r2SCAN predicts that an orthorhombic NiTeO3(001) slab [Pnma, #62] has a γ_surf of 0.44 J/m².
r2SCAN predicts that a trigonal Ba6PtAg(0001) slab [P-31c, #163] has a γ_surf of 0.37 J/m².
r2SCAN gives a trigonal Li2UCl6(10-11) slab [P-31m, #162] a γ_surf of 0.15 J/m².
r2SCAN predicts that the (001) surface of ScTaB4 [Immm] has a γ_surf of 3.83 J/m².
r2SCAN predicts that a cubic ZnV2O4(311) slab [Fd-3m, #227] has a γ_surf of 1.56 J/m².
r2SCAN gives a monoclinic Ti5VC5(20-1) slab [C2/m, #12] a γ_surf of 1.93 J/m².
r2SCAN+U predicts that a tetragonal NiV2O6(100) slab [P4_2/mnm, #136] has a γ_surf of 0.40 J/m².
r2SCAN+rVV10 gives a monoclinic AgBSe2(010) slab [Cc, #9] a γ_surf of 0.34 J/m².
r2SCAN gives a monoclinic Y5Au2(312) slab [C2/c, #15] a γ_surf of 1.16 J/m².
r2SCAN gives a monoclinic La2Be2O5(112) slab [C2/c, #15] a γ_surf of 1.02 J/m².
r2SCAN+rVV10 gives a trigonal Rh2Pt7(2-1-11) slab [P-31m, #162] a γ_surf of 2.17 J/m².
r2SCAN predicts that a monoclinic RbLiZn3O4(10-1) slab [Cm, #8] (remark: may be polar) has a γ_surf of 0.72 J/m².
r2SCAN gives the (101) surface of Sr2NiMoO6 [I4/m] a γ_surf of 1.17 J/m².
r2SCAN predicts that the (110) surface of ReAlGe [I4mm] has a γ_surf of 2.11 J/m².
r2SCAN+rVV10 predicts that a monoclinic RbHoBr4(130) slab [C2/c, #15] (remark: perhaps lowered by a distortion) has a γ_surf of 0.13 J/m².
r2SCAN gives a monoclinic Y2Mo3Ge4(110) slab [P2_1/c, #14] a γ_surf of 1.72 J/m².
r2SCAN predicts that a monoclinic Y4CN(40-1) slab [C2/m, #12] has a γ_surf of 1.50 J/m².
r2SCAN gives a hexagonal NbVInC(10-11) slab [P6_3mc, #186] a γ_surf of 1.91 J/m².
r2SCAN+rVV10 predicts that a monoclinic Hf2NiAs(10-1) slab [P2_1/m, #11] (NM calculation) has a γ_surf of 1.95 J/m².
r2SCAN+rVV10 gives a rhombohedral MgZnTeSe(01-18) slab [R3m, #160] a γ_surf of 0.51 J/m².
r2SCAN predicts that a perrierite-type Sr4Ti5Si4O22(110) slab [C2/m, #12] has a γ_surf of 1.20 J/m².
r2SCAN predicts that a hexagonal CaYCuAs2(11-23) slab [P6_3mc, #186] has a γ_surf of 1.11 J/m².
r2SCAN predicts that an orthorhombic YMnO3(121) slab has a γ_surf of 1.32 J/m².
r2SCAN+rVV10 gives a (11-1)-oriented surface of kyawthuite (BiSbO4) a γ_surf of 1.08 J/m².
r2SCAN gives a CuAu-ordered GaAlAs2(001) slab a γ_surf of 0.95 J/m².
r2SCAN gives a tetragonal Mn8Rh(001) slab [I4/mmm, #139] a γ_surf of 1.70 J/m².
r2SCAN+rVV10 predicts that a tetragonal CuInSnSe4(102) slab [I-4, #82] (remark: may be polar) has a γ_surf of 0.63 J/m².
r2SCAN+rVV10 gives a tetragonal Zr3GeO8(105) slab [I-42m, #121] a γ_surf of 1.83 J/m².
r2SCAN+rVV10 predicts that an orthorhombic CaY2Se2S2(001) slab [Pnma, #62] has a γ_surf of 0.57 J/m².
r2SCAN gives a cubic TiW3(210) slab [Fm-3m, #225] a γ_surf of 3.39 J/m².
r2SCAN+rVV10 predicts that an orthorhombic C3O6N8(100) slab [P2_12_12, #18] has a γ_surf of 0.17 J/m².
r2SCAN+rVV10 gives a tetragonal Mg5TeSe4(101) slab [I-4m2, #119] a γ_surf of 0.67 J/m².